DFT results

crystal; symmetry; functional; result
tetragonal TaVSn; I4mm; r²SCAN; "unscreened Drude plasma energy 3.65 eV; smallest principal Drude plasma energy ħω_p 3.54 eV; ħω of the lowest plasmon 18.38 eV; solar absorptance of an opaque sample 45 %; VLT (10 nm film) 18 %; hyperbolic spectral bandwidth Δ(ħω) 0.00 eV"
trigonal AgAl5; P-3m1; r²SCAN; "unscreened Drude plasma energy 8.74 eV; smallest principal Drude plasma energy ħω_p 7.73 eV; ħω of the lowest plasmon 15.49 eV; localised surface plasmon Q factor (−ε_1/ε_2) for 633 nm light 1.2; solar absorptance of an opaque sample 13 %; VLT (10 nm film) 9 %"
tetragonal LaMgBi2; P4/mmm; r2SCAN+rVV10; "unscreened Drude plasma energy 6.59 eV; smallest principal Drude plasma energy ħω_p 5.23 eV; ħω of the lowest plasmon 13.38 eV; localised surface plasmon Q factor (−ε_1/ε_2) for 633 nm light 0.40; solar absorptance of an opaque sample 33 %; VLT (10 nm film) 40 %"
trigonal AgNb2S4; P3m1; r2SCAN+rVV10; "unscreened Drude plasma energy 2.38 eV; smallest principal Drude plasma energy ħω_p 0.40 eV; ħω of the lowest plasmon 0.84 eV; transparency window width above the plasmon energy 0.40 eV; solar absorptance of an opaque sample 66 %; VLT (10 nm film) 49 %"